Simulation summary

We ran r2SCAN+D3(BJ) on Pd₅CuGa₆ in Cmmm, No. 65 and found that its DOS within ~0.4 eV of E_F is 0.286 states/eV per atom.
We ran N12 on Ca substituting for Mg (next to 3 Ni and 5 Rh) in Mg4Rh3Ni in R-3m (1 in 16) and found that its DOS within ~0.4 eV of E_F is 0.602 states/eV per atom.
We ran HSE12s on the (001) face of CaIrP in P2₁3, No. 198 (9.2 Å film) and found that its DOS within ~0.2 eV of E_F is 0.470 states/eV per atom.
We ran AM05 on a neutral Al-on-Mo antisite defect in MoAl₁₂ in Im3̄, No. 204 (52-atom cell) and found that its DOS within ~0.4 eV of E_F is 0.320 states/eV per atom.
When LaPtGa₃ in I4mm, No. 107 is calculated with rev-vdW-DF2 (remark: doubtful: it includes the strain energy of another functional's geometry), the E_f is -0.82 eV per atom.
When the (010) face of La₂PdIn₂ in C2/m, No. 12 (6.0 Å film) is calculated with rev-vdW-DF2, the DOS within ~0.2 eV of E_F is 0.896 states/eV per atom.
When a Pt substitutional on Be in wurtzite beryllia in P6₃mc, No. 186 (1 in 18) is calculated with PBEsol, the total magnetization of the cell is 1.999 μB.
We ran r2SCAN+D4 on the (110) surface of MgCdTe2 in Pmc21 (4.0 Å film) and found that its computed band gap is 2.76 eV.
We ran AM05 on Mg2Co3Ga in R-3m and found that its DOS within ~0.4 eV of E_F is 0.951 states/eV per atom, its spin polarisation of the electronic states near the Fermi level is -56.76 % and its largest atomic spin magnetic moment is 1.304 μB.
When RhNiAl₂ in P4/mmm, No. 123 is calculated with LDA, the DOS within ~0.4 eV of E_F is 0.490 states/eV per atom.
We ran WC on the (101̄0) face of Zr₃Ti₃GeSi₂ in P6̄2m, No. 189 (18.2 Å film) and found that its WF is 3.14 eV.
When a neutral Ba monovacancy (next to 3 Ag and 4 Cu) in Ba₄Ag₃Cu in Pmm2, No. 25 (32-atom cell) is calculated with HSE06, the DOS within ~0.4 eV of E_F is 0.612 states/eV per atom.
We ran r²SCAN on the (001) face of Pt₈PdAl₂ in C2/m, No. 12 (5.9 Å film) and found that its WF is 4.98 eV.
We ran SevenNet-l3i5 (machine-learned potential) on a neutral Zr-on-Ti antisite defect in Zr₂TiAl₃ in P6₃/mmc, No. 194 (36-atom cell, from the pure elements) and found that its defect formation enthalpy ΔH_f is 0.18 eV.
We ran HSE06 on Cu₂CdSiS₂Se₂ in P1, No. 1 and found that its computed band gap is 1.89 eV.
When the (110) face of CrMnAl₂ in P4mm, No. 99 (8.2 Å film) is calculated with r²SCAN, the surface formation energy is 2.00 J/m^2.
When Ba₃Mg₆Cu₂AgIn₃ in Fmm2, No. 42 is calculated with PBEsol, the mean bond length at the Cu site for 5-fold coordination is 2.665 angstrom.
When V₂WSi₃Ge₃ in C2, No. 5 is calculated with LDA, the DOS within ~0.4 eV of E_F is 0.439 states/eV per atom.
We ran HSEsol on a Ga substitutional on In in Mg₂Ag₃In in Cmmm, No. 65 (16.7% Ga) and found that its DOS within ~0.4 eV of E_F is 0.200 states/eV per atom.
We ran PBEsol on the (110) surface of MgHf3Pt2 in Pmc21 (7.8 Å film) and found that its computed band gap is 0.00 eV.
We ran SCAN+rVV10 on ordered MoS₁.₂₅Se₀.₅Te₀.₂₅ in Pm, No. 6 (remark: doubtful: it includes the strain energy of another functional's geometry) and found that its E_f is -0.82 eV per atom.
We ran AM05 on Ti2Zr2MoC5 in R3m and found that its DOS within ~0.4 eV of E_F is 0.275 states/eV per atom.
When a Zn substitutional on Al (6-fold site) in a sheet of aluminium sulphide (Al₂S₃) (1 in 8) is calculated with r2SCAN+rVV10, the total magnetization of the cell is 1 μB and the largest atomic spin magnetic moment is 0.224 μB.
When the (110) surface of GaTaO4 in I41md (11.6 Å film) is calculated with r2SCAN+D3(BJ)-ATM, the IP is 8.39 eV.